DFT results

1. La2PbSnO6 (R3, No. 146), neutral La vacancy (site 2 of 2), 40 atoms per supercell: r2SCAN mean radial shift ⟨Δr⟩ of the defect's first neighbours (negative if inward) 0.573 angstrom, largest atomic shift in the host crystal 0.954 angstrom
2. Mg3BN3 (P63/mmc), Sb substituting for B, 1 in 6: MS-PBEl (remark: doubtful: it includes the strain energy of another functional's geometry) energy of substitution 4.86 eV
3. Ti4SnSiN2 (P-6m2, No. 187), As at the N position, sublattice concentration 1/8: LDA (remark: doubtful: it includes the strain energy of another functional's geometry) energy of substitution 5.08 eV
4. YTaSe4 (C2/c, No. 15): LDA (remark: doubtful: it includes the strain energy of another functional's geometry) formation energy per atom -1.14 eV atom⁻¹
5. CuC2NH2Br, two-dimensional crystal: LDA E_vac − E_CBM 3.99 eV
6. W5Ag3 (Immm, No. 71), (100) surface, film 8.3 angstroms in thickness: PBEsol workfunction 4.29 eV
7. In5N3P2 (R3m), (11-20) surface, 3.7 Å film: r2SCAN E_vac − E_CBM 3.89 eV
8. MgSiPAs (Cc, No. 9): HSE06 calculated lowest direct band-gap energy E_dir 1.862 eV, reciprocal of the direction-averaged inverse hole effective mass 0.308 mₑ
9. Cs2PdTeO6 (P-3m1, No. 164), (11-20) surface, film 9.6 angstroms in thickness: r2SCAN surface energy 0.30 J m-2
10. 2H delafossite AgAlO2, Fe at the Al position, sublattice concentration 1/8: HISS calculated width of the largest electronic gap close to EF 3.541 eV, calculated energy of the lowest unoccupied state relative to the highest occupied state 3.541 eV, total spin magnetic moment of the cell 5 Bohr magnetons, maximum local spin moment 4.214 Bohr magnetons; vs observed: undoped AgAlO2 (β, cristobalite type): band gap = 2.95 eV
11. CaMnRuSi2 (I-4m2, No. 119), (100) surface, film 4.0 angstroms in thickness: PBEsol workfunction 3.66 eV
12. ZrNiCuSi2 (I-4m2, No. 119), (100) surface, film 3.7 angstroms in thickness: PBEsol workfunction 4.07 eV
13. β-WO3 (Pbcn, No. 60), Ti at the W position, sublattice concentration 1/8: SCAN+rVV10 (remark: doubtful: the k-mesh, or the interpolation on it, may be too coarse) total spin magnetic moment of the cell 1.999 Bohr magnetons, maximum local spin moment 0.320 Bohr magnetons
14. CdPtRh2O6 (Cmmm), neutral Rh vacancy, 30-atom cell: r2SCAN electronic density of states near the Fermi level (within about 0.4 eV) 0.677 states/eV per atom
15. Ta4Mo (R-3m, No. 166), (0001) surface, film 14.1 angstroms in thickness: WC workfunction 3.73 eV
16. Ca2Pd6Ga (C2/m, No. 12): PET-MAD-S 1.6 (machine-learned potential) bulk modulus B 105 GPa
17. Au8Sn (I4/mmm, No. 139): PBEsol (remark: doubtful) electronic density of states near the Fermi level (within about 0.2 eV) 0.317 states/eV per atom
18. BaCa2P2 (P-3m1, No. 164), neutral Ba vacancy, 45 atoms per supercell: PBEsol+D3(BJ) total spin magnetic moment of the cell 1.965 Bohr magnetons, maximum local spin moment 0.178 Bohr magnetons
19. Ni3AgSn2Bi (Cm, No. 8), (010) surface, film 8.3 angstroms in thickness: HSE06 workfunction 4.41 eV
20. ZrPtZnIn (F-43m): SevenNet-l3i5 (machine-learned potential) formation energy per atom -0.54 eV atom⁻¹
21. BaAu11Zn (P-1, No. 2), neutral N interstitial, supercell size: 26 atoms, reference: pure elements: r2SCAN E_form 2.58 eV
22. La3Ag3In (P-1, No. 2), (010) surface, film 11.2 angstroms in thickness: r2SCAN average nearest-neighbor distance ⟨dNN⟩ 2.952 angstrom, vertical distance between the film's topmost and bottommost nuclei 8.919 angstrom, minimum interatomic distance 2.714 angstrom
23. KAg3ZrSeS3 (R3m, No. 160): LAK cell volume per atom 29.2 Å³/atom
24. Sn3PtS5Se3 (Pm), Cl substituting for S (site 1 of 5), 1 in 10: HSE06+D3(BJ) (remark: doubtful: it includes the strain energy of another functional's geometry) energy of substitution 0.14 eV